DFT results

With DFT (r2SCAN), we obtain for the (11-20) face of Ca2Zn2SiGe (space group P-6m2) (4.2 Å slab) an IP of 3.3 eV.
With MACE-MPA-0 (machine-learned potential), we obtain for the (10-10) face of dinickel silicide (space group P-62m) (22.1 Å slab) a surface energy σ of 2.3 J m⁻².
Calculations on the (100) face of YTiIr2Al (space group I-4m2) (8.0 Å slab) with MACE-MPA-0 (machine-learned potential) yield a surface energy σ of 1.5 J m⁻².
Calculations on a (110) film of ScZrPtPd (about 9 Å thick) with rVV10 yield a work function Φ of 3.9 eV.
With DFT (LDA), we obtain for Co substituting for Pt in A15 V3Pt (space group Pm-3n) (1 in 8) a N(E) within ~0.4 eV of E_F of 1.261 states/eV per atom.
With SevenNet-l3i5 (machine-learned potential), we obtain for CrMn2Si (space group Fm-3m) a volume of 11 A^3/atom.
Calculations on the (001) face of CaPtGe (space group P2_1/c) (7.0 Å slab) with hybrid DFT (HSE06) (remark: doubtful: it includes the strain energy of another functional's geometry) yield a surface energy σ of 1.3 J m⁻².
Calculations on Ir2Co (space group C2/m) with hybrid DFT (HSE06) yield a N(E) within ~0.4 eV of E_F of 0.611 states/eV per atom, a degree of spin polarisation around E_F of -2.87 % and a largest atomic spin magnetic moment of 2.304 μ_B.
With DFT (r2SCAN), we obtain for a Co_{Pd} center in BaPdZn2 (space group Cmcm) (substitution level 1/8) a N(E) within ~0.4 eV of E_F of 0.508 states/eV per atom.
Calculations on the (11-20) face of Sc3GeS2 (space group P-3m1) (7.4 Å slab) with DFT (r2SCAN) yield a work function Φ of 3.7 eV.
Calculations on PbSnSTe (space group Cm) with DFT (r2SCAN) yield a directional harmonic mean hole mass ⟨1/m_h*⟩⁻¹ of 0.204 mₑ.
With hybrid DFT (HSE06), we obtain for the (10-11) face of Eu2O2S (space group P-3m1) (11.9 Å slab) (remark: doubtful: it includes the strain energy of another functional's geometry) a surface energy σ of 1.6 J m⁻².